DFT results

uncovered (0001) face of ruthenium, surface Ru atom (bonded to 9 Ru, and to O of the adsorbate; level with the adsorbate-free surface's top heavy atom) beside intact adsorbed tBuOH, adsorption density 0.99 nm⁻²; RPBE ΔSCF on r²SCAN+rVV10 geometries (remark: its lab check passed, but had no case like this); EB(Ru 3d5/2) (EF = 0, calibrated to one experimental line) 279.81 eV; ΔEB(Ru 3d5/2) relative to the substrate line -0.19 eV